First-principles data

We ran rev-vdW-DF2 on OH_ad on the CoAl(110) facet terminated by both Al and Co and already bearing O adatoms at an areal density of 13.2 nm⁻² (simulation cell of 0.91 nm² in the surface plane) (remark: the surface itself rearranges; the layer rearranges into a higher form than its reference, and a lower one may exist; an adsorbed state may be short-lived; may include a further rebuilding of the surface) and found that its minimum bond length from adsorbed-species oxygen to surface aluminum is 1.87 Å and its length of the O–H bond in the adsorbed state is 0.97 Å.